Within HSE06, AlGa3PAsSb2 (Pm) is found to have a formation energy of -0.34 eV/atom.